{"formula": "amorphous InGaZnO4 (cooled at 3 K/ps)", "case": "Ga atom (bonded to 5 O; 3.82 Å from the defect) at interstitial H (charge +1; as a hydroxyl; nearest metals Ga at 2.3 Å, Zn at 2.4 Å, Zn at 2.5 Å, Ga at 2.6 Å and Zn at 3.2 Å)", "xc": "r²SCAN", "remark": "such values missed their lab check; a learned potential made the glass", "quadrupole interaction constant C_Q of the ⁷¹Ga nucleus [MHz]": -6.6, "EFG tensor asymmetry": 0.61}
{"formula": "hydroxylated m-HfO2(-111) (2.3 terminal OH/nm², 2.3 bridging OH/nm²)", "case": "reaction aniline → NHPh* + H* (by N-H scission), 1.31 nm² surface unit cell", "xc": "ωB97M-V//r²SCAN+rVV10", "remark": "r2SCAN+rVV10 missed its lab check on barriers; the adsorbed and transition states count from slightly different forms of the surface; the reference surface relaxed to a lower form; the surface rearranged as it relaxed", "activation barrier from the adsorbed state [eV]": 1.14}
{"formula": "In2O3 (Ia-3) doped with tungsten to 9.5×10²⁰ cm⁻³ (3.12% of the indium sites)", "case": "periodically repeated neutral dopants, site with 6 O neighbors and point symmetry 2, r2SCAN lattice constants of the pristine host, no SOC", "xc": "TASK on r²SCAN geometries", "remark": "not checked against measurements; another form is close in energy, and other methods may prefer it", "band velocity at the Fermi surface normalized to the undoped band's (corrected for the dopant array's band folding)": 0.97, "Bloch spectral weight of the unfolded band at the Fermi level E_F [%]": 97, "fraction of the band's weight on tungsten at the Fermi surface [%]": 0.9, "band weight on replaced host atom (undoped, at FS) [%]": 1.7}
{"formula": "amorphous In-Ga-Zn-O (In:Ga:Zn = 1:1:2)", "case": "Zn atom (neighbours O at 1.88, 1.90 and 1.99 Å; nearest metal Zn at 2.75 Å; 2.03 Å from the defect) at an O vacancy (charge +1; the missing O was bonded to 2 In and 2 Zn; nearest metals In at 2.0 Å, Zn at 2.0 Å, In at 2.5 Å, Zn at 2.6 Å and Zn at 3.5 Å)", "xc": "HSE06 on r²SCAN geometries", "remark": "a learned potential made the glass; this form is never the stable one in HSE06", "atomic s spin population ρ_s in the PAW sphere [electrons]": -0.001, "p contribution to the atom's net spin in its projector augmented-wave (PAW) sphere [electrons]": 0.012, "d spin density integrated over the atom's PAW sphere [electrons]": 0.018}
{"formula": "polar o-Hf0.25Zr0.75O2 with 6.25% of the cations replaced by Ge", "case": "zero stress, one Zr23Hf7Ge2O64 SQS supercell, coherent switching path through the t-phase", "xc": "r²SCAN+rVV10", "remark": "not checked against measurements", "energy barrier for polarization reversal [meV per formula unit]": 23.1, "energy difference between the reversed and initial states at fixed dopant positions [meV per formula unit]": 9.4, "P_s along c (ΔP/2) [μC cm⁻²]": 44.1}
{"formula": "Ge(OH)3-NHGe(OH)3 + OH⁻ reaction in water (Ge–N cleavage, cluster model of an oxidized Ge nitride surface)", "case": "3 added explicit waters, c(etchant) = 1 mol/L, along the associative path", "xc": "r²SCAN-D4/SMD//B3LYP-D4", "remark": "this method missed its lab check; in ωB97M-V/SMD it lies below a neighboring minimum, so is no barrier from that side", "ΔG_TS4 relative to the sum of the isolated reactants (Ge-N scission, T = 25 °C) [kJ/mol]": -18.2}
{"formula": "wurtzite GaN", "case": "Mn(Ga)-v(Ga) complex, M_tot = 4 μ_B at q = +1, M_tot = 5 μ_B at q = 0", "xc": "HISS", "remark": "a lower electronic state was found; the spin is unsure; such barriers missed their lab check, and real ones can be far lower", "activation barrier for capture of an electron at charge +1, Marcus model [eV]": 1.92, "Marcus barrier for hole capture in charge state 0 [eV]": 0.00}
{"formula": "LiB", "sg": "P63/mmc", "xc": "r²SCAN", "remark": "not checked against measurements; the lattice has imaginary phonons at 295 K in one or more functionals", "Li s-state weight in the summed PDOS at E_F [%]": 6, "Li p-state weight in the summed PDOS at E_F [%]": 4, "B p-state weight in the summed PDOS at E_F [%]": 90}
{"formula": "gaseous SbH(NCO)", "case": "name: hydrido(isocyanato)antimony", "xc": "ωB97M-V//ωB97X-D3(BJ)", "remark": "not checked against measurements", "adiabatic ionization energy [eV]": 8.27}
{"formula": "gaseous TaBr5", "case": "name: tantalum pentabromide", "xc": "B2GP-PLYP-D3(BJ)//ωB97X-D3(BJ)", "remark": "not checked against measurements", "IE_v [eV]": 10.02, "adiabatic ionization energy (AIE) including structural rearrangement of the cation [eV]": 9.22, "vertical first electron affinity [eV]": 2.39, "AEA [eV]": 2.62, "VDE (anion) [eV]": 2.74}
{"formula": "cyclo[C(CH2CH3)CH2CH2CH2CH2CH2]* on Mo(110)", "xc": "rev-vdW-DF2", "shortest adsorbate-to-substrate C–Mo bond distance [angstrom]": 2.36, "shortest adsorbate-to-substrate H–Mo bond distance [angstrom]": 1.92, "longest intra-adsorbate C-C bond length [angstrom]": 1.54, "longest C-H bond length in the adsorbate [angstrom]": 1.22}
{"formula": "rutile GeO2", "sg": "P42/mnm", "case": "Mn on Ge's site, in its lowest form at each charge", "xc": "DD-r²SCAN", "remark": "the supercell may bias an open shell's anisotropy; not checked against measurements", "dE_f/dε for biaxial strain in the (001) plane, tension positive, q = 0 [meV/%]": 9, "formation energy change per unit tensile strain under [100] uniaxial stress, defect charge 0 [meV/%]": 2}
{"formula": "bare NiAl(110)", "case": "surface Ni atom (bonded to 6 Al and 4 Ni, and to Br of the adsorbate; 0.2 Å below the adsorbate-free surface's top heavy atom; one of 2 alike) beside adsorbed atomic Br, coverage 1.08 per nm²", "xc": "PBEsol ΔSCF on r²SCAN+rVV10 geometries", "remark": "its lab check passed, but had no case like this", "Ni 2p3/2 binding energy (referenced to the Fermi level, calibrated to one measured line) [eV]": 852.49, "Ni 2p3/2 BE shift from the substrate signal [eV]": -0.38}
{"formula": "AlH3Br adsorbate on the Al/Sc-terminated Al3Sc(111) facet", "xc": "rev-vdW-DF2", "remark": "this method missed its lab check; some starts fell apart, so it may be short-lived", "formation energy referenced to solid Al and gas-phase HBr and H2 [eV]": -1.90}
{"formula": "InF3 + SiH3N(CH3)2 → In(N(CH3)2)F2 + SiH3F (ligand exchange, gas phase)", "xc": "PBE0-D3(BJ)//ωB97X-D3(BJ)", "remark": "not checked against measurements", "Δ_rH(298 K) [kJ/mol]": -47.6}
{"formula": "organosilicate glass (SiCOH) with CH2 as a quarter of its bridges (modelled as Si32C16O48H32)", "case": "reaction Si-O + HCl → Si-Cl + H-O of one molecule with one Si-O bond, mean over 3 typical bonds", "xc": "r²SCAN+rVV10", "remark": "this method missed its lab check on reaction energies; the glass is a bond-switching model; at some sites the attacked bond doesn't fully break", "reaction energy ΔE referenced to the isolated molecule and the bare glass, negative if favorable [eV]": 1.09}
{"formula": "B in an interstitial site at the (101) twin boundary of MnP-structured NiSi", "case": "1 solute atom per 1.01 nm²", "xc": "r²SCAN", "remark": "not checked against measurements; the fracture surfaces are metastable", "Rice-Wang strengthening energy per solute atom (positive = strengthening, negative = embrittling), solute in its most stable site on either fracture surface [eV]": -0.18, "areal change in separation energy caused by the solute, for the most favorable site on either fracture surface [J/m²]": -0.03, "surface binding energy of the solute with respect to an interstitial site in bulk NiSi, most stable site on either fracture surface, negative for binding [eV]": -2.33}
{"formula": "bare Si0.5Ge0.5(100), with buckled dimers (p(2×2))", "case": "one impact of a neutral 25 eV Ar atom, incident along the normal, on a line that passes 0.80 Å from Ge at the top and 1.81 Å from Ge 1.5 Å below the top, slab at 0 K, depths below the host's highest atom, negative above it", "xc": "r²SCAN molecular dynamics", "remark": "one trajectory, not a mean", "ΔPE at 1.2 fs [eV]": 0.01, "ΔPE at 7.1 fs [eV]": 0.13, "ΔPE at 13.1 fs [eV]": 0.87, "ΔPE at 19.2 fs [eV]": 3.75, "ΔPE at 26.2 fs [eV]": 11.26, "ΔPE at 28 fs [eV]": 11.71}
{"formula": "methylated amorphous SiO2 (a model of SiOCH), with 2.8 Si-CH3 and 1.4 OH per nm²", "case": "reaction O-H* + HfCp(NMe2)3 → O-Hf(NMe2)3* + CpH (HfCp(NMe2)3 = (cyclopentadienyl)tris(dimethylamido)hafnium), 1.45 nm² cell, gas at 10 Pa", "xc": "transition-state theory on ωB97M-V//r²SCAN+rVV10", "remark": "r2SCAN+rVV10 missed its lab check on sticking probabilities; one patch of a glass that a learned potential made; the slab may have a lower form; with estimated vibrations", "log10 of the surface reaction rate constant relative to the adsorbed state, k in s⁻¹, T = 250 °C": 0.7}
{"formula": "bare α-Al2O3(0001)", "case": "ordered monolayer of the phosphonic acid C8H19O3P (R-PO(OH)2 → RPO3H* + H*, R = octyl, H* on a surface anion), 2.56 molecules per nm², 1 per cell", "xc": "optB88-vdW on rev-vdW-DF2 geometries", "remark": "not checked against measurements; protons moved, so the layer isn't quite the equation's product; includes a rearrangement of the surface", "per-molecule reaction energy ΔE_r (from the uncoated surface and gaseous reactant, ΔE_r < 0 favorable) [eV]": -5.20}
{"formula": "OH/4H-SiC(0001) (1 OH on every top-layer Si)", "case": "Br atom (bonded to Hf; accepting an H bond from O; one of 4 alike) of intact adsorbed HfBr4, 1.02 nm⁻² coverage", "xc": "PBEsol ΔSCF on r²SCAN+rVV10 geometries", "remark": "its lab check passed, but had no case like this; an idealized termination", "Br 3d5/2 binding energy (referenced to the vacuum level of the adsorbate-free surface, calibrated to one measured line) [eV]": 72.83}
{"formula": "Mg-doped layered hexagonal ZnO (66.7% of cation sites, layers held flat)", "case": "in-plane lattice fixed to that of wurtzite (0001) at 0% biaxial strain, one Mg32Zn16O48 special quasirandom structure", "xc": "LDA", "remark": "not checked against measurements", "a-axis length [angstrom]": 3.229, "c-axis lattice parameter [angstrom]": 4.453}
{"formula": "beta-Si3N4", "sg": "P63/m", "case": "B(Si)-P(Si) complex, charge -1, spin 1/2, about C1 symmetry, nucleus: N with 1 B at 1.60 Å, 1 P at 1.67 Å and 1 Si at 1.76 Å, 1.67 Å from the atom with the most spin", "xc": "PBEsol on HSE06 geometries", "remark": "this charge is never the stable one", "¹⁴N Fermi contact hyperfine constant [MHz]": 56.6, "b(¹⁴N) in A∥ = a + 2b [MHz]": 4.24, "¹⁴N quadrupole coupling constant e²qQ/h [MHz]": -2.37, "site spin magnetisation (Voronoi-cell integration) [electrons]": 0.097}
{"formula": "gadolinium-doped wurtzite AlN (16.7% of cation sites)", "case": "-2% biaxially strained (0001) film, disorder represented by a single Al40Gd8N48 SQS, concerted polarization flip through the flat-layered hexagonal structure", "xc": "HSE06 on r²SCAN+rVV10 geometries", "remark": "not checked against measurements", "energy barrier for polarization reversal [meV per formula unit]": 545.0}